Q: What does harmonic transition-state theory on RPBE//rev-vdW-DF2 give for Mo(CO)6* dissociation to Mo(CO)5* and CO* on the silicon-terminated hexagonal MoSi2(10-11) surface (remark: the surface itself rearranges)?
A: The log10 of the backward rate constant in s⁻¹ (300 °C, per site at unit coverages) is 5.4.

Task: estimate the harmonic transition-state theory on RPBE//rev-vdW-DF2 result for ligand loss from Al(CH3CH(CH2)CH3)2I* to give Al(CH3CH(CH2)CH3)I* and CH3CH(CH2)CH3* on aluminum/scandium-terminated Al3Sc(111).
Answer: log10 of the backward rate constant in s⁻¹ (300 °C, per site at unit coverages) 4.4 and log10 of the reaction probability per collision from the gas (300 °C) -10.7